{"formula": "NiV₂O₆", "sg": "C2/m, no. 12", "case": "at 300 kelvin", "xc": "r2SCAN+U", "phonon frequency below which 50% of the heat is carried [cm-1]": 84, "phonon frequency below which 90% of the heat is carried [cm-1]": 492}
{"formula": "YMgGaS₄", "sg": "Imma, no. 74", "case": "at 300 kelvin", "xc": "r2SCAN", "median free path of the heat carriers [nm]": 83, "median group speed of heat-conducting phonon modes [km/s]": 3.0, "median phonon lifetime (heat-carrying modes) [ps]": 25}
{"formula": "orthorhombic KMnF₃", "sg": "Pnma, no. 62", "xc": "r2SCAN+U and HSE06", "highest polar LO phonon frequency [cm-1]": 491}
{"formula": "MgGaVO₄", "sg": "P4₁22, no. 91", "case": "at 300 kelvin", "xc": "r2SCAN+U", "median free path of the heat carriers [nm]": 160, "median group speed of heat-conducting phonon modes [km/s]": 4.3, "median phonon lifetime (heat-carrying modes) [ps]": 34}
{"formula": "AgTaS3", "sg": "Cmcm", "xc": "r2SCAN", "average phonon frequency of the Ag atoms [cm-1]": 74, "average phonon frequency of the Ta atoms [cm-1]": 147, "average phonon frequency of the S atoms [cm-1]": 285}
{"formula": "Sr₃ZnNb₂O₉", "sg": "P3̄m1, no. 164", "case": "free holes", "xc": "r2SCAN+SOC", "thermopower at 300 K for a doping level of 1e+18 cm⁻³ [μV/K]": 746, "thermopower at 300 K for a doping level of 1e+19 cm⁻³ [μV/K]": 548, "thermopower at 300 K for a doping level of 1e+20 cm⁻³ [μV/K]": 350, "thermopower at 300 K for a doping level of 1e+21 cm⁻³ [μV/K]": 159}
{"formula": "YMgTl", "sg": "P6̄2m, no. 189", "case": "free holes", "xc": "r2SCAN+SOC", "remark": "The undoped crystal's own electrons and holes change the coefficient by 10 μV/K or more up to 10²⁰ per cm³ at 300 K, up to 10²⁰ at 600 K and up to 10²¹ at 900 K, and the second set's often at heavier doping and lower temperature too. Those values, of which some even have their sign reversed, hang on the overlap, and on giving electrons and holes the same relaxation time. r2SCAN can close a real gap. HSE06 gives these bands no gap", "thermopower at 600 K for a doping level of 1e+18 cm⁻³ [μV/K]": -35, "thermopower at 600 K for a doping level of 1e+19 cm⁻³ [μV/K]": -34, "thermopower at 600 K for a doping level of 1e+20 cm⁻³ [μV/K]": -22, "thermopower at 600 K for a doping level of 1e+21 cm⁻³ [μV/K]": 46}
{"formula": "PdSnS₃", "sg": "C2/m, no. 12", "case": "n-type carriers", "xc": "r2SCAN+SOC", "thermopower at 600 K for a doping level of 1e+18 cm⁻³ [μV/K]": -571, "thermopower at 600 K for a doping level of 1e+19 cm⁻³ [μV/K]": -374, "thermopower at 600 K for a doping level of 1e+20 cm⁻³ [μV/K]": -191, "thermopower at 600 K for a doping level of 1e+21 cm⁻³ [μV/K]": -85}
{"formula": "MgHg₄Te₅", "sg": "I4̄m2, no. 119", "xc": "r2SCAN+rVV10", "remark": "without LO-TO splitting", "highest optical phonon frequency at Γ [cm-1]": 265}
{"formula": "LiBr·H2O", "sg": "Cmcm", "xc": "HSE06", "high-frequency dielectric constant": 2.77, "optical index n": 1.66, "linear birefringence": 0.029, "sub-bandgap reflectance": 0.062, "electronic polarisability [Å³ per formula unit]": 5.62}
{"formula": "HoPO4", "sg": "I41/amd", "xc": "r2SCAN", "static k value": 8.4}
{"formula": "CsAuF₆", "sg": "R3̄, no. 148", "case": "n-type carriers", "xc": "HSE06+SOC", "remark": "The electrons are so heavy that they may hop rather than move in bands, which the calculation assumes", "thermopower at 600 K for a doping level of 1e+18 cm⁻³ [μV/K]": -847, "thermopower at 600 K for a doping level of 1e+19 cm⁻³ [μV/K]": -649, "thermopower at 600 K for a doping level of 1e+20 cm⁻³ [μV/K]": -450, "thermopower at 600 K for a doping level of 1e+21 cm⁻³ [μV/K]": -250}
{"formula": "BaCu₂Te₂", "sg": "Pnma, no. 62", "xc": "r2SCAN+rVV10 and r2SCAN", "ν of the strongest IR band [cm-1]": 133, "intensity of the strongest infrared line [km/mol]": 90.2, "total infrared absorption intensity [km/mol]": 520, "highest polar LO phonon frequency [cm-1]": 173}
{"formula": "ZrPtSi", "sg": "Pnma, no. 62", "case": "n-type carriers", "xc": "r2SCAN+SOC", "remark": "The undoped crystal's own electrons and holes change the coefficient by 10 μV/K or more up to 10²⁰ per cm³ at 300 K, up to 10²⁰ at 600 K and up to 10²¹ at 900 K, and the second set's often at heavier doping and lower temperature too. Those values hang on the overlap, and on giving electrons and holes the same relaxation time. HSE06 gives these bands no gap", "thermopower at 600 K for a doping level of 1e+18 cm⁻³ [μV/K]": -12, "thermopower at 600 K for a doping level of 1e+19 cm⁻³ [μV/K]": -13, "thermopower at 600 K for a doping level of 1e+20 cm⁻³ [μV/K]": -23, "thermopower at 600 K for a doping level of 1e+21 cm⁻³ [μV/K]": -54}
{"formula": "CsLuCdTe₃", "sg": "Cmcm, no. 63", "case": "at 300 kelvin", "xc": "r2SCAN+rVV10", "κ_L along a [W m-1 K-1]": 1.6, "lattice contribution to the b-axis thermal conductivity [W m-1 K-1]": 0.47, "κ_L,c [W m-1 K-1]": 1.2}
{"formula": "BiRuO₄", "sg": "C2/c, no. 15", "xc": "r2SCAN", "computed band gap [eV]": 0.31}